According to PBE0-D3(BJ)/SMD//B3LYP-D4 with no outer waters, the aqueous conversion of [Ni(C4H4O6)(H2O)5] (octahedral, triplet, ligand bound by 1 carboxyl O, protonated at alcohol O ×2) to [Ni(C4H4O6)(H2O)4] (octahedral, triplet, ligand bound by 2 carboxyl O, protonated at alcohol O ×2) (balanced by liquid water; ligand, in any protonation state: L-tartrate) (remark: not checked against measurements) has a ΔG° at 25 °C of 9.6 kJ mol⁻¹. At the dielectric-dependent r2SCAN hybrid on r2SCAN geometries level, the Shockley partial with its Burgers vector at 90° to the dislocation line in cubic zinc sulfide (space group F-43m, no. 216) (Burgers vector 1/6⟨112⟩, line along ⟨110⟩, glide plane (111), core structure: glide set, unreconstructed, dipole array with cores 18 Å apart) (remark: not checked against measurements) shows an average line energy of the S- and Zn-terminated dislocation cores, sum of core, elastic strain and fault terms of 0.616 eV/Å. At the RPBE on rescaled r2SCAN geometries level, an unsupported (110) film with a thickness of 0.72 nm, made of cubic scandium trialuminide (space group Pm-3m, no. 221) (5 atomic layers, both faces Al-terminated, with 4.2 H atoms/nm² adsorbed in an ordered layer on the top face) (remark: this method missed its lab check on elements' work functions) shows a (Φ_top + Φ_bottom)/2 of 3.99 eV. According to LAK on r2SCAN geometries, an In atom (bonded to 5 O at 2.02 to 2.21 Å) in a-InGaZnO4 (cooling rate 3 K/ps) (defect-free, quenched sample 4) (remark: such values missed their lab check, which had only other elements; a learned potential made the glass) has a QCC C_Q for In-115 of -262 MHz. According to HSE06 on r2SCAN geometries, an extra Sb atom in amorphous Si3N4 (charge -1, Fermi level at mid-gap, mean over cells' lowest sites) (remark: not checked against measurements; a learned potential made the glass; the guest binds to a flaw of the glass in some cells) has a solution energy relative to an isolated Sb atom of 1.34 eV. At the HSE06 on r2SCAN+rVV10 geometries level, a freestanding HfO2 membrane with (110) faces and 3 cation layers, derived from the polar oIII polymorph (Pca2_1) (polar axis c, bare) (remark: this method missed its lab check; it may have no barrier to the lower form; only metastable; the k-mesh can miss a band edge) shows an ionization energy from the bulk VBM averaged over both surfaces of 6.62 eV. At the LDA on r2SCAN+rVV10 geometries level, a freestanding Hf0.5Zr0.5O2 membrane with (111) faces and 5 cation layers, derived from the polar oIII polymorph (Pca2_1) (polar axis c, Hf and Zr in alternate planes, with 1 × (O replaced by N on the positive face and H⁺ added on the negative face) per 45 Å² cell) (remark: not checked against measurements) shows an E_surf (mean of both faces, relative to the crystal and free NH3 and H2O at 0 K) of 1.7 J m-2, an excess energy over the bulk monoclinic (P21/c) polymorph and free NH3 and H2O molecules at 0 K of 526.1 meV per cation, an energy of the parent bulk crystal relative to the bulk monoclinic (P21/c) phase of 43.3 meV per cation and a per-pair energy of placing charges on the bare film's surfaces by reaction with NH3 and elimination of H2O (negative means energetically favourable) of 0.647 eV. At the PBEsol on rescaled r2SCAN geometries level, a free-standing 1.81 nm thick (110) film of MoSi2 (space group I4/mmm) (8 atomic layers, with 5.6 H atoms/nm² adsorbed in an ordered layer on the top face, 300 K, current along [1-10]) (remark: not checked against measurements) shows a Sharvin conductance per unit width of 5.95 G₀/nm, a ballistic conductance per unit cross-sectional area of 0.255 ×10¹⁵ S/m², a ballistic conductance per unit area normalised by its bulk value of 2.10, a conductivity relative to bulk at the same constant relaxation time of 1.72 and a G_bal/G_bal,clean along the same crystal direction of 0.777.